DFT results

[LAK on r²SCAN geometries] amorphous In-Ga-Zn oxide (In:Ga:Zn = 5:1:3), Zn atom (bonded to 5 O; 3.99 Å from the defect) at an O vacancy holding one H (charge +1; as H on metal; the missing O was bonded to 2 In and 2 Zn; nearest metals Zn at 1.8 Å, In at 2.2 Å, In at 2.2 Å, Zn at 2.9 Å and Zn at 3.5 Å) (remark: such values missed their lab check; a learned potential made the glass): zinc-67 quadrupolar coupling C_Q = -15.9 MHz
[PBEsol ΔSCF on HSE06 geometries] a-HfO2/a-SiO2 stack, O atom (bonded to 1 H at 0.98 Å, 1 Si at 1.66 Å and 1 Hf at 2.35 Å; bonded to the added H; 0.7 Å into the amorphous SiO2 from the interface) at interstitial H (charge +1; 0.9 Å into the amorphous SiO2 from the interface) in a stack (remark: atoms' shifts narrowly missed their lab check; one small model of the interface): O 1s core-level shift relative to the same atom in the defect-free structure = 2.77 eV, initial-state O 1s binding energy shift relative to the same atom in the defect-free structure = 2.14 eV, final-state relaxation contribution to the O 1s BE shift vs. the same atom with no defect = 0.63 eV
[r²SCAN] non-crystalline Ga2O3, Ga atom (bonded to 5 O; 4.00 Å from the defect) at an O vacancy holding one H (charge -1; as H on metal; the missing O was bonded to 3 Ga; nearest metals Ga at 1.6 Å, Ga at 1.9 Å, Ga at 2.1 Å, Ga at 3.2 Å and Ga at 3.4 Å) (remark: such values missed their lab check; a learned potential made the glass; metals trap two of the electrons): ⁷¹Ga C_Q = -10.9 MHz, electric field gradient asymmetry parameter = 0.89
[HISS] an N dangling bond (backed by two Si) with added F near the interface of Si3N4 on the polar faces of Al0.25Ga0.75N, 4.6 Å into the amorphous Si3N4 from interface 2, the N face, (000-1), of Al0.25Ga0.75N against Si3N4 (remark: one site in one model; a metastable level in HSE06; a lower structure may be missing; a nearby site is lower; a lower state of another sort isn't counted; the defect moves or rebonds away from this site; the carrier is trapped on other atoms nearby; the same calculation in HSE06 missed its lab check): +1/0 trap level above the Al0.25Ga0.75N valence band edge = 1.89 eV
[GGA-PBEsol] ruthenium (P6_3/mmc), I atom adsorption on the (0001) surface, I at a mid-terrace hcp site, coordinated to 3 terrace Ru atoms, one I every 8.1 Å along the step direction, B-type step (close-packed, triangular microfacet), unreconstructed stepped (01-19) surface with alternating A/B steps and terraces averaging 10.5 Å wide (remark: converged only to about 0.04 eV): work-function shift Δφ with respect to the clean surface = -0.18 eV
[r²SCAN on r²SCAN+rVV10 geometries] α-cristobalite SiO2(101) slab with single (Q3) silanols at a coverage of 4.9 nm⁻², N atom (in C6H18N3O3Zr; bonded to 2 C and Zr; one of 3 alike) of the adsorbed product of the step O-Zr(NMe2)3* + O3 → O-Zr(NMe2)2(NMeCH2-OOOH)* (earlier: Zr(NMe2)4 binds at O-H and loses NMe2 as HNMe2), θ = 0.61 nm⁻² (remark: the product may have lower forms): ground-state Bader charge of N = -1.34 e, Q_Bader of N (final state, incl. core-hole charge) = -1.22 e, ΔN_Bader of the adsorbate (core-hole state minus ground state, overestimates charge transfer) = 0.13, full span of initial-state N 1s XPS shifts within the set of like atoms (highest − lowest) = 0.20 eV
[PBE0-D3(BJ)/SMD//B3LYP-D4] Sn-O bond cleavage of cluster Sn(OH)3-OSn(OH)3 (modelling SnO2) by aqueous oxalic acid, extra explicit waters: 3, etchant: 1 M, path: new group binds to the metal first (remark: this method missed its lab check; no saddle was found, so a constrained structure stands in for it; includes the metal's uptake of water; the metal may hold too few waters; forms with a further bridge, which can be much lower, were left out): G(TS3, Sn-O breaking) − ΣG(isolated reactants) at 25 °C = -84.5 kJ mol⁻¹
[r²SCAN+rVV10] 4H-SiC(000-1), with one H on each top C atom, after adsorbing 6.1 H per nm², 0.98 nm² cell (remark: a rebuilt layer, which a real surface needn't reach; from a provisional projection; on the hexagonally stacked one of this polytype's two terraces): average ICOHP of the H-Si bonds for added H coordinated to 1 Si = -6.11 eV, mean hydrogen–silicon bond order (ICOBI) for added hydrogen bound to 1 Si = 0.95
[r²SCAN-D4/SMD//B3LYP-D4] wet-chemical Si-H bond oxidation by aqueous H2O2 in a Si(GeH3)(SiH3)2-H cluster representing SiGe, reactants plus 3 explicit H2O, etchant conc. 1 M, multistep oxidative route (remark: this method missed its lab check; the change with temperature is unreliable): log10 of the reaction rate per bond in 1/s from the Eyring equation at 80 °C with 1 M etchant = -3.5
[ωB97M-V//ωB97X-D3(BJ)] gas-phase ion-pair formation e⁻ + SeMe(NHtBu) → SeMe⁻ + NHtBu⁺ (rearranged) + e⁻ (remark: not checked against measurements): 0 K thermochemical threshold energy = 5.51 eV
[HSE06 ΔSCF on r²SCAN+rVV10 geometries] Ge(100)-p(2×2) (clean, buckled dimers), N atom (in C2H6N; bonded to 2 C, and to Ge of the surface) of reacted Ta(NMe2)5 (split into C8H24N4Ta (on Ge) and C2H6N (on Ge)), θ = 0.78 nm⁻² (remark: not checked against measurements; other products may be lower): core-level N 1s binding-energy shift relative to N bonded to 2 C and Ta in gaseous Ta(NMe2)5, a mean over 5 such atoms = -0.46 eV
[DD-PBE0] substitutional F at the O site in a-InGaZnO with In:Ga:Zn = 2:1:2, fourfold-coordinated O site, originally 1.94 Å from Ga, 1.98 and 1.99 Å from two Zn, 2.22 Å from In (remark: a learned potential made the glass; not checked against measurements; one site in one model): Fermi level, counted upwards from the conduction band minimum, at which the ion takes two electrons and parts into a neutral O vacancy and a distant ion (charge +1) = 0.63 eV
[r²SCAN+rVV10//rev-vdW-DF2] MoCl5 on CH3-precovered Mo(321) (7.2 CH3/nm²), slab cell with a surface area of 1.11 nm² (remark: the same calculation in rev-vdW-DF2 missed its lab check on clean surfaces; the layer rearranges into a higher form than its reference, and a lower one may exist; an adsorbed state may be short-lived; it may split as it lands; the search may have missed a lower arrangement of the layer): E_ads − E_ads(clean surface), positive if weaker = 4.48 eV
[r²SCAN molecular dynamics] IGZO, O knock-on, layered, Ga/Zn-ordered structure, axes b < a < c, bonded to 2 Ga and 2 Zn, 182-atom cell at 0 K, kicked about 3° off the line of one of its bonds, towards that neighbour, 3° from pointing at a bonded neighbour, 82° from the c axis, on a line that passes 0.1 Å from the Ga atom 1.9 Å ahead (remark: may be off, as a trajectory didn't conserve energy well): maximum kinetic energy of any atom other than the PKA at a recoil energy of 32.6 eV = 16.4 eV, maximum kinetic energy of any atom other than the PKA at a recoil energy of 35.7 eV = 18.2 eV
[optB86b-vdW on r²SCAN geometries] CoSi2 (Fm-3m), dissolved Fe, rich limits set by the pure elements or spontaneous vacancies, ignoring other compounds (remark: not checked against measurements): Co-rich equilibrium activation enthalpy of interstitial diffusion, with its most stable site as the zero of energy = 2.91 eV, Si-rich equilibrium activation enthalpy of interstitial diffusion, with its most stable site as the zero of energy = 2.94 eV
[r²SCAN] zirconium disilicide (Cmcm), isolated 3.96 nm thick (010) slab, atomic layers: 26, termination: Si on Zr (both surfaces), as-cut outer layer spacing: 2.14 Å, temperature: 300 K, current direction: [001], projection: atomic spheres: fraction of the ballistic conductance carried by layer 7 from the top (Zr) = 5.0 %, fraction of the ballistic conductance carried by layer 8 from the top (Si) = 1.0 %, fraction of the ballistic conductance carried by layer 9 from the top (Si) = 0.9 %, fraction of the ballistic conductance carried by layer 10 from the top (Zr) = 5.7 %, fraction of the ballistic conductance carried by layer 11 from the top (Si) = 2.3 %, fraction of the ballistic conductance carried by layer 12 from the top (Zr) = 6.0 %
[HSE06] Si3≡Si• dangling bond near the Al2O3/Si(001) interface, 0.5 Å into the Si from interface 2, the lower (001) face of Si against Al2O3, total charge 0, reaction: among the atoms of Si• + HCl, a step that breaks O-H (remark: one path at one site in one model; a more direct path may be much lower; an end point may not be fully relaxed; more than one step, with one saddle converged; the path dips below its end; not checked against measurements): activation energy for the reverse reaction, E_a,r = 0.25 eV
[HSE06 on r²SCAN geometries] aluminum arsenide (F-43m), perfect dislocation of pure screw character, Burgers vector b = 1/2⟨110⟩, ξ = ⟨110⟩, lowest-energy core configuration among those tried, dipole supercell, d_core–core = 19 Å (remark: not checked against measurements; a split core, whose energy depends on the cell; the lowest core is split in two, so its energy depends on the cell): average dislocation energy per unit length for two non-identical cores, core and elastic terms included = 0.763 eV/Å
[r²SCAN ΔSCF on r²SCAN+rVV10 geometries] hydroxylated wurtzite ZnO(0001), with 5.6 bridging OH per nm², Zn atom (in C2H5OZn; bonded to O, and to 2 O of the surface) of the adsorbed product of the step O-ZnEt* + N2O → O-Zn(OEt)* + N2 (earlier: ZnEt2 binds at O-H and loses Et as C2H6), coverage 0.92 per nm² (remark: not checked against measurements; the slab has an unscreened polarization field; the product may have lower forms): Zn 2p3/2 binding-energy shift from the gas-phase ZnEt2 reference (Zn bonded to 2 C) = -3.65 eV, initial-state part of the Zn 2p3/2 shift (relative to Zn bonded to 2 C in gaseous ZnEt2) = -2.65 eV, final-state (screening) part of the Zn 2p3/2 shift (relative to Zn bonded to 2 C in gaseous ZnEt2) = -1.00 eV
[HSE06] interstitial O near the interface of amorphous Al2O3 on amorphous InGaZn4O7, 0.1 Å into the amorphous Al2O3 from interface 1, bonded to 2 O at charge +2, bonded to 2 Al + 3 Zn at charge -2 (remark: one site in one model): spin-only total magnetic moment of the supercell, charge state 0 = 0.00 μ_B, d(O–O), shortest bond of the O atom, q = 0 = 1.469 angstrom, partial charge of the oxygen atom from intrinsic atomic orbitals, charge state 0 = -0.53 e
[optB88-vdW//rev-vdW-DF2] Al(acac)I2 adsorbed on Al/Cu-terminated θ-CuAl2(101), acac: acetylacetonate (remark: the same calculation in rev-vdW-DF2 missed its lab check; some starts fell apart, so it may be short-lived): adsorbate binding energy (negative = attractive) = -1.31 eV, formation energy with Al(s), CH4(g), H2O(g), HI(g) and H2(g) as reference species = -0.29 eV
[GGA-PBEsol] hydroxylated monoclinic HfO2(001), with 7.6 bridging OH per nm², band of the antisymmetric Hf-O stretch of O bonded to two Hf and Mo (mixed with the skeletal bend at Mo bonded to Cl and five O; skeletal bend at Hf bonded to seven O; one mode per cell) at the reacting site before the step O-H* + O-MoO2Cl* → (O)2MoO2* + HCl (earlier: MoO2Cl2 binds at O-H and loses Cl as HCl), 1.1 nm² cell (remark: not checked against measurements; less sure, as it couples to atoms that were held; rough, from few k-points): per-cell infrared absorption intensity summed over x and y in the surface plane = 520 km/mol
[HSE06] Cl adatom at the Se surface of suspended single-layer Janus 2H-WSSe: stable defect charge q (E_F = midgap) = -1 e, q_max (stable charge states) = 0.00 e, most negative thermodynamically stable charge = -1 e
[PBEsol on HSE06 geometries] a-Al2O3/a-InGaZnO4 stack, C on O's site with added H (charge +7; 4.6 Å into the amorphous InGaZnO4 from the interface; nearest its centre are O at 1.4 Å, C at 1.6 Å and H at 1.6 Å) in a stack (remark: atoms' shifts narrowly missed their lab check; one small model of the interface; includes a wider rearrangement of the stack; an unsure alignment; atoms move off their sites): defect-induced O 1s core-level binding-energy shift without final-state effects, for an individual atom 1.4 Å from the defect centre = 2.10 eV, defect-induced O 1s core-level binding energy shift (initial-state approximation, single atom at 1.9 Å from the defect centre, lower-valued of 2 groups there) = 1.59 eV, initial-state contribution to the defect-induced O 1s binding-energy shift ΔE_B of an individual atom 1.9 Å from the defect center (algebraically higher of 2 distinct shifts at that distance) = 1.78 eV, defect-induced Ga 2p core-level binding-energy shift without final-state effects, for an individual atom 2.1 Å from the defect centre = 1.22 eV, defect-induced Zn 2p core-level binding-energy shift without final-state effects, for an individual atom 2.3 Å from the defect centre = 0.67 eV, defect-induced O 1s core-level binding energy shift (initial-state approximation, single atom at 2.5 Å from the defect centre, lower-valued of 2 groups there) = 0.28 eV